Calculated properties

| crystal | space group | functional | result |
|---|---|---|---|
| Ba₅RhAu₂ | Pbam, orthorhombic | DFT-PBEsol | elastic Debye temperature 124.6 K |
| SmScSi | I4/mmm, tetragonal | r2SCAN+SOC | net magnetic moment 2.04 μB per atom |